{"formula": "amorphous InGaZnO4 (cooled at 270 K/ps)", "case": "In atom (bonded to 6 O at 2.08 to 2.49 Å), defect-free, quenched sample 4", "xc": "r2SCAN meta-GGA", "remark": "such values missed their lab check, which had only other elements; a learned potential made the glass", "¹¹⁵In quadrupolar coupling constant C_Q [MHz]": -199, "asymmetry parameter η of the electric field gradient tensor": 0.79}
{"formula": "amorphous oxide with a metal composition of In:Ga:Zn = 3:1:2", "case": "In atom (bonded to 5 O; to 6 O without the defect; 2.41 Å from the defect) at interstitial H (charge -1; as a hydroxyl; nearest metals In at 2.3 Å, In at 2.4 Å, In at 2.4 Å, In at 2.8 Å and In at 2.9 Å)", "xc": "HSE06 on r²SCAN geometries", "remark": "such values missed their lab check, which had only other elements; a learned potential made the glass; it may ionize in a larger cell; metals trap two of the electrons, and in HSE06 such forms are almost never as stable as charge +1", "¹¹⁵In quadrupolar coupling constant C_Q [MHz]": 221}
{"formula": "amorphous In-Zn oxide (In:Zn = 1:1)", "case": "In atom (bonded to 6 O; 3.51 Å from the defect) at interstitial H (charge -1; as a hydroxyl; nearest metals Zn at 2.0 Å, In at 2.4 Å, In at 2.7 Å, In at 2.7 Å and In at 3.0 Å)", "xc": "r2SCAN meta-GGA", "remark": "such values missed their lab check, which had only other elements; a learned potential made the glass; metals trap two of the electrons, and in HSE06 such forms are almost never as stable as charge +1", "¹¹⁵In quadrupolar coupling constant C_Q [MHz]": 187, "asymmetry parameter η of the electric field gradient tensor": 0.68}
{"formula": "amorphous In2O3", "case": "In atom (bonded to 5 O; 3.92 Å from the defect) at interstitial H (charge +1; as a hydroxyl; nearest metals In at 2.5 Å, In at 2.6 Å, In at 2.9 Å, In at 3.1 Å and In at 3.3 Å)", "xc": "r2SCAN meta-GGA", "remark": "such values missed their lab check, which had only other elements; a learned potential made the glass; the structure isn't a minimum in HSE06; the sign means little, as η is near 1", "¹¹⁵In quadrupolar coupling constant C_Q [MHz]": 194, "asymmetry parameter η of the electric field gradient tensor": 0.90}
{"formula": "amorphous oxide with a metal composition of In:Ga:Zn = 2:2:1", "case": "In atom (bonded to 6 O; 3.50 Å from the defect) at interstitial H (charge +1; as a hydroxyl; nearest metals Zn at 2.4 Å, Zn at 2.4 Å, In at 2.7 Å, In at 3.4 Å and Ga at 3.5 Å)", "xc": "r2SCAN meta-GGA", "remark": "such values missed their lab check, which had only other elements; a learned potential made the glass", "¹¹⁵In quadrupolar coupling constant C_Q [MHz]": -271, "asymmetry parameter η of the electric field gradient tensor": 0.63}
{"formula": "amorphous In-Zn oxide (In:Zn = 1:2)", "case": "In atom (bonded to 6 O; 2.98 Å from the defect) at interstitial H (charge -1; as a hydroxyl; nearest metals In at 2.6 Å, Zn at 2.7 Å, In at 2.8 Å, Zn at 2.8 Å and Zn at 2.9 Å)", "xc": "r2SCAN meta-GGA", "remark": "such values missed their lab check, which had only other elements; a learned potential made the glass; metals trap two of the electrons, and in HSE06 such forms are almost never as stable as charge +1; includes a lasting rearrangement of the glass", "¹¹⁵In quadrupolar coupling constant C_Q [MHz]": -277, "asymmetry parameter η of the electric field gradient tensor": 0.27}
{"formula": "amorphous In-Ga-Zn oxide (In:Ga:Zn = 10:1:1)", "case": "In atom (with a share of the trapped electrons; neighbours O at 2.07, 2.11 and 2.13 Å; nearest metal In at 3.17 Å; 3.86 Å from the defect) at an O vacancy holding one H (charge -1; as H on metal; the missing O was bonded to 3 In; nearest metals In at 2.1 Å, In at 2.1 Å, In at 3.1 Å, In at 3.6 Å and Ga at 3.7 Å)", "xc": "LAK on r²SCAN geometries", "remark": "such values missed their lab check, which had only other elements; a learned potential made the glass; it may ionize in a larger cell; metals trap two of the electrons, and in HSE06 such forms are almost never as stable as charge +1; includes a lasting rearrangement of the glass", "¹¹⁵In quadrupolar coupling constant C_Q [MHz]": 171, "asymmetry parameter η of the electric field gradient tensor": 0.57}
{"formula": "amorphous oxide with a metal composition of In:Ga:Zn = 2:1:1", "case": "In atom (bonded to 5 O at 2.04 to 2.45 Å), defect-free, quenched sample 3", "xc": "r2SCAN meta-GGA", "remark": "such values missed their lab check, which had only other elements; a learned potential made the glass; the sign means little, as η is near 1", "¹¹⁵In quadrupolar coupling constant C_Q [MHz]": -191, "asymmetry parameter η of the electric field gradient tensor": 0.92}